First-principles data

Within DFT (PBEsol), HgPb5Se6 (C2/m, monoclinic) (biaxially strained by +1.5% in the (001) plane) is found to have a volume of 27.8 Å³/atom. Within v2-sregTM, Ni2Ge (P63/mmc) (-0.8% uniaxial strain along [11-20]) is found to have a density of states within about 0.2 eV of the Fermi level of 0.604 states/eV per atom. Ni5Pt4 (I4/mmm, tetragonal) (biaxially strained by -0.8% in the (001) plane) was studied in PBEsol+DMFT, where its largest lasting moment of a d shell in the paramagnet equals 0.340 μB, its largest instantaneous moment of a d shell equals 1.060 μB and its mass enhancement of the quasiparticles equals 1.729. Ti2ZrSeS5 (Cm, monoclinic) was studied in HSE06 hybrid DFT, where its calculated smallest direct gap equals 1.436 eV. Within DFT (PBEsol), CdCuGe2As4 (I-4, tetragonal) is found to have a density of states within about 0.2 eV of the Fermi level of 0.442 states/eV per atom. SiO2 (P6_322, hexagonal) (uniaxial strain ε = -2% along [1-100]) was studied in r2SCAN meta-GGA, where its electron effective mass equals 0.57 m_e. Measurements on SiO2 (amorphous) find an electron mass of 0.5 m_e (film, tunnelling effective mass, thermally grown thin oxide, Fowler-Nordheim tunnelling). alpha-tetrathiafulvalene (C6H4S4) (biaxially strained by +0.5% in the (001) plane) was studied in r²SCAN+D4, where its hole mass (harmonic mean over directions) equals 2.190 m_e, its energy relative to the unstrained cell equals 0.045 meV/atom and its mean in-plane stress, positive in tension equals 0.103 GPa. Within r2SCAN meta-GGA, Pt6Rh2CoSc3 (C2/m, monoclinic) (biaxially strained by -2.4% in the (001) plane) (remark: doubtful) is found to have an energy relative to the unstrained cell of 24.76 meV/atom. ZnCu2SiS2Se2 (Fmm2, orthorhombic) (under 8 GPa) was studied in MACE-MPA-0 (machine-learned potential), where its volume equals 18.4 Å³/atom. SiSSe (Pm, monoclinic) was studied in HSE06+D3, where its energy relative to the Pmm2 order equals -4.584 meV/atom. TiZrNbN2 (R3m) was studied in PET-OMat-S (machine-learned potential), where its formation energy equals -1.35 eV/atom. Within HSEsol+SOC, InLu2Si2 (Immm, orthorhombic) is found to have a density of states within about 0.2 eV of the Fermi level of 0.369 states/eV per atom. PbBiSe2F (P4/nmm) was studied in r2SCAN meta-GGA, where its formation energy equals -1.10 eV/atom. BaSrFe2O6 (P4/mmm) (+2.25% shear strain between [001] and [100]) was studied in r2SCAN meta-GGA, where its density of states within about 0.2 eV of the Fermi level equals 0.154 states/eV per atom, its largest spin moment on one atom equals 3.375 μB, its energy relative to the unstrained cell equals 2.189 meV/atom and its shear stress equals 2.654 GPa. V2LaSi2C (P4/mmm, tetragonal) (in the LaW2Si2C lattice) was studied in vdW-DF2, where its density of states within about 0.2 eV of the Fermi level equals 0.855 states/eV per atom. WVS3Se (P3m1, trigonal) was studied in rVV10, where its magnetic moment equals 0.14 μB/atom.